Calculations on Hf5Zr2N7 [C2/m] (+1% biaxial strain in the (010) plane) with PET-OMAD-S (machine-learned potential) yield a volume per atom of 11.6 Å³ per atom.